First-principles data

compound  system  method  mean Bader charge of Hf [e]  mean Bader charge of Zr [e]  mean Bader charge of O [e]
antipolar orthorhombic (Pbca) Hf0.5Zr0.5O2  clamped to the polar phase's (101) plane at -2% biaxial strain, in its own lowest orientation, one quasi-random Hf16Zr16O64 cell  r2SCAN+rVV10  2.73  2.69  -1.35